Calculated properties

compound & symmetry & functional & remark & result \\
\hline
CsSb2 & C2/m & r2SCAN+rVV10 shifted to the HSE06 gap & - & refractive index at long wavelengths 4.46; electronic permittivity 19.9; refractive index at 589 nm 3.15; birefringence at long wavelengths 2.523; birefringence at 589 nm 0.294; onset of direct absorption at 1 per μm 0.71 eV \\
Mn4NbP2 & #136 & DFT (r2SCAN) & - & permittivity at 633 nm (ε1) 2.0; permittivity at 633 nm (ε2) 22 \\
InLaSn6 & #123 & DFT (r2SCAN) & - & absorption of a small sphere in water (400 to 700 nm) 8.4 μm²/μm³; absorption of a small sphere in water (700 to 1350 nm) 2.0 μm²/μm³ \\
NiO7P2Zn & #2 & r2SCAN+U shifted to the HSE06 gap & - & refractive index at 589 nm (at 5° from c) 1.72; refractive index at 589 nm (at 12° from a) 1.75; refractive index at 589 nm (at 26° from b) 1.75 \\
BaBrSeTl & #166 & r2SCAN+rVV10 & - & electron mass (in the ab plane) 0.77 m_e \\
B4MnNbTa & #44 & DFT (r2SCAN) & metallic, and in good metals electrons carry most of the heat & bulk over shear modulus 1.30; longitudinal sound speed 7.69 km/s; transverse sound speed 4.73 km/s; mean sound speed 5.22 km/s; Debye temperature 729 K; minimum lattice thermal conductivity 2.1 W/(m K) \\
AsSi3V12 & #47 & DFT (r2SCAN) & - & states at the Fermi level 1.20 per eV per atom \\
FeGeMn & #189 & DFT (r2SCAN) & - & mean Bader charge (Mn) 0.60 e; mean Bader charge (Fe) 0.02 e; mean Bader charge (Ge) -0.63 e \\
Cl6Cs2KTl & #225 & r2SCAN+rVV10 & - & nearest neighbours (Tl–Cl) 2.58 Å; nearest neighbours (K–Cl) 2.91 Å; nearest neighbours (Cs–Cl) 3.89 Å \\
Nb3VW4 & #123 & DFT (r2SCAN) & - & permittivity at 633 nm (ε1) -3.5; permittivity at 633 nm (ε2) 22 \\
InSnY2 & #123 & DFT (r2SCAN) & - & states at the Fermi level per eV per atom of its element (Y 4d) 0.87; states at the Fermi level per eV per atom of its element (In 5s) 0.055; states at the Fermi level per eV per atom of its element (In 5p) 0.36; states at the Fermi level per eV per atom of its element (Sn 5s) 0.037; states at the Fermi level per eV per atom of its element (Sn 5p) 0.27 \\
AsGa2Sr5 & #140 & DFT (r2SCAN) & - & mean Bader charge (Sr) 1.21 e; mean Bader charge (Ga) -1.80 e; mean Bader charge (As) -2.22 e \\